Simulation summary

YRhSn in P-62m, #189 by r²SCAN -> Y 4d electron count per atom (filled states) 2.0, occupied Y 4d band centre relative to EF -2.30 eV, Rh 4d electron count per atom (filled states) 8.5, occupied Rh 4d band centre relative to EF -2.25 eV, Sn 5s electron count per atom (filled states) 1.3, occupied Sn 5s band centre relative to EF -7.76 eV
TlAg2OsCl8 in P-1, #2 by r²SCAN+rVV10 -> Tl 6s electron count per atom (filled states) 2.0, centroid of the occupied Tl 6s PDOS (E_VBM = 0) -3.70 eV, Tl 6p electron count per atom (filled states) 0.8, Ag 4d electron count per atom (filled states) 9.8, centroid of the occupied Ag 4d PDOS (E_VBM = 0) -2.34 eV, Os 5d electron count per atom (filled states) 5.9
BiCrCl6 in C2, #5 by r²SCAN+U+rVV10 -> in-plane conduction-band effective mass 12 m_0, n-type DOS effective mass 9.0 m_0, CB effective density of states at 300 K 6.8e+20 cm⁻³, ΔE to next CB (same spin) 0.01 eV, hole effective mass mh* 6.4 m_0, in-plane mh* 7.2 m_0
CsV2OS2 in P4/mmm, #123 by r²SCAN -> absolute value of the nuclear quadrupole coupling constant of vanadium 8.59 MHz, highest pure quadrupole resonance frequency of vanadium 1.83 MHz, EFG tensor eigenvalue Vzz for S -1.30 ×10²¹ V/m², EFG asymmetry parameter η at the S site 0.00, absolute value of the nuclear quadrupole coupling constant of sulfur 2.18 MHz, highest pure quadrupole resonance frequency of sulfur 1.09 MHz
hafnium pyroarsenate in P2_1/c, #14 by r²SCAN shifted to the HSE06 gap -> refractive index nb at 589 nm 1.70, refractive index at 589 nm approximately along c* 1.71, RI at 589 nm (vibration direction 4° from a) 1.72
L12 Pd3Ag by r²SCAN -> heat of formation 0.0 eV per atom
Sc3Ag3Au2 in P-62m, #189 by r²SCAN -> shortest Sc–Au distance 2.79 Å, Ag–Ag nearest-neighbor distance 2.86 Å
PuSeF in P2_1/m, #11 by r²SCAN -> calculated electronic band gap 0.3 eV
C8H6O2N2S4 in P-1, #2 by r²SCAN+rVV10 -> hydrostatic pressure coefficient of the energy gap -175 meV/GPa, calculated dE_g/d ln V 2.32 eV, calculated volume deformation potential of the minimum direct band gap 2.20 eV, hydrostatic bulk modulus 13.2 GPa
LaMnTeO6 in C2/c by r²SCAN+U -> hole mass mh at 31 degrees from [10−1] 1.9 m_0, hole mass mh at 5 degrees from [101] 5.6 m_0, m*h,b 11 m_0
KNaPdCl6 in P312, #149 by r²SCAN+rVV10 -> heat of formation -1.3 eV per atom
Ta3Mn2Rh in P4/mmm by r²SCAN -> average interband dielectric loss factor ε″ over the 800–2500 nm band 41
LaAuGe3 in Cmcm, #63 by r²SCAN -> reflectance at 450 nm 61 %, reflectance at 550 nm 61 %, reflectance at 633 nm 65 %, reflectance at 650 nm 66 %
LiYCu2P2 in P-3m1, #164 by r²SCAN -> ωp 1.84 eV, Fermi-surface rms average of vF 6.11 ×10⁵ m/s, resistivity–mean free path product (ρλ) 91.7 ×10⁻¹⁶ Ω m², ωp,min 1.79 eV, maximum plasma frequency 1.93 eV, resistivity × MFP along the best axis 86.2 ×10⁻¹⁶ Ω m²
TiIrZnGa in F-43m, #216 by HSE06 -> calculated minimum vertical gap between the valence and conduction bands 1.10 eV, calculated E_gap with SO coupling 0.69 eV, calculated direct gap Eg,dir with spin-orbit coupling included 1.05 eV
CaRhIn in Pnma, #62 by r²SCAN -> product of resistivity and electron mean free path along the least favourable axis 17.7 ×10⁻¹⁶ Ω m²
Ba3Sr2Pt2 in C2/m, #12 by r²SCAN -> ε2 at 0.5 eV excluding the intraband (Drude) term 45, ε2 at 0.75 eV excluding the intraband (Drude) term 36, ε2 at 1 eV excluding the intraband (Drude) term 29, ε2 at 1.25 eV excluding the intraband (Drude) term 24, ε2 at 1.5 eV excluding the intraband (Drude) term 17, ε2 at 2 eV excluding the intraband (Drude) term 8.9
Fe3Co2Pt3 in Immm, #71 by r²SCAN -> ωp 5.24 eV, Fermi-surface rms average of vF 4.66 ×10⁵ m/s, resistivity–mean free path product (ρλ) 11.3 ×10⁻¹⁶ Ω m², ωp,min 4.90 eV, maximum plasma frequency 5.56 eV, resistivity × MFP along the best axis 9.68 ×10⁻¹⁶ Ω m²
TiMo7 in P4/mmm by r²SCAN -> real part of the relative permittivity at 633 nm -4.3, imaginary part of the dielectric function at 633 nm 31
Rb3FeS3 in P21/c by r²SCAN+rVV10 -> EFG tensor eigenvalue Vzz for Fe 3.86 ×10²¹ V/m², EFG asymmetry parameter η at the Fe site 0.41
AgTcH2F8 in P-1, #2 by r²SCAN+rVV10 -> m(Tc) 1.06 Bohr magnetons
Nb6VSn in Pm-3, #200 by r²SCAN -> average spin moment ms per V site including the moments it induces 0.68 Bohr magnetons
Ir2Pt in P-3m1, #164 by r²SCAN (remark: metallic, and in good metals electrons carry most of the heat) -> electronic thermal conductivity from the Wiedemann–Franz law at 300 K 92 W/m-K, ratio of bulk to shear moduli (K/G) 2.05, longitudinal wave velocity 5.02 km s⁻¹, shear sound velocity 2.73 km s⁻¹, Debye-averaged speed of sound 3.04 km s⁻¹, ΘD 371 K, minimum lattice contribution to the thermal conductivity 0.98 W/m-K
Nb9Pt4Ga in I4/mcm, #140 by r²SCAN -> real part of the relative permittivity at 633 nm -4.1, imaginary part of the dielectric function at 633 nm 32